DFT results

* Ge1 S4 Se4 Sn3 (P2/m): r2SCAN+D3(BJ) harmonic mean of the directional hole effective masses 0.558 m0
* Fe1 Ir6 W1 (P4/mmm): vdW-DF-cx density of states within about 0.4 eV of the Fermi energy 0.706 states/eV per atom, largest local magnetic moment (spin contribution) 2.916 μB